Computed values

- clean (111) surface of copper in comparison with amorphous SiO2 bearing 4.1 OH per square nanometer, initial uptake of Hf(NO3)4 after the inhibitor (dimethylamino)trimethylsilane (100 Pa; a layer with a one-molecule gap in each cell wherever it stays), under 10 Pa of precursor: transition-state theory on r²SCAN+rVV10 (no better than guessing on published processes) (remark: this method missed its lab check on sticking probabilities; first steps on ideal surfaces, not a film's selectivity; one patch of a glass that a learned potential made; the slab has a lower form; this approach missed its lab check on selectivity; uptake on Cu(111) may be too high; uptake on SiO2 may be too high) log10 of the Cu(111)/SiO2 uptake rate ratio at 150 °C 3.3, log10 of the Cu(111)/SiO2 uptake rate ratio at 250 °C 2.9